r2SCAN+rVV10 predicts that defect chalcopyrite HgGa₂Te₄ [I4̄] has a density of 6.34 g/cc, an energy above the lowest-energy combination of other phases of -20 meV atom⁻¹ and a cohesive energy Ec of 2.75 eV atom⁻¹. Experiment gives HgGa2Te4 (I-4) a density of 6.481 g/cm³ (tetragonal defect chalcopyrite type, X-ray density).

r2SCAN+U predicts that Fe₂WO₆ [P4₂/mnm] has a density of 6.73 g/cc and an energy above the lowest-energy combination of other phases of 13 meV atom⁻¹.

DFT-r2SCAN predicts that Fe3Rh [Fm-3m] has a density of 8.92 g/cc, an energy above the lowest-energy combination of other phases of 23 meV atom⁻¹, a cohesive energy Ec of 5.00 eV atom⁻¹ and a density of states at the Fermi level of 0.28 per eV per atom.

r2SCAN+rVV10 gives TeSe₂ [C2] a density of 5.48 g/cc, an energy above the lowest-energy combination of other phases of -5 meV atom⁻¹ and a cohesive energy Ec of 2.65 eV atom⁻¹.

DFT-r2SCAN predicts that LaRh₃Sb₂ [Pnma] has a density of 9.35 g/cc, an energy above the lowest-energy combination of other phases of 92 meV atom⁻¹, a cohesive energy Ec of 4.95 eV atom⁻¹ and a density of states at the Fermi level of 0.54 per eV per atom.

DFT-r2SCAN gives Rb₂CdSnO₄ [I4̄] a density of 4.99 g/cc, an energy above the lowest-energy combination of other phases of 47 meV atom⁻¹ and a cohesive energy Ec of 3.73 eV atom⁻¹.

DFT-r2SCAN gives ZnAlSbTe [Pca2₁] a density of 4.89 g/cc, an energy above the lowest-energy combination of other phases of 16 meV atom⁻¹ and a cohesive energy Ec of 2.87 eV atom⁻¹.

DFT-PBEsol predicts that MgPd5Te [P4/mmm] has a density of 9.79 g/cc, an energy above the lowest-energy combination of other phases of -35 meV atom⁻¹ and a density of states at the Fermi level of 0.26 per eV per atom.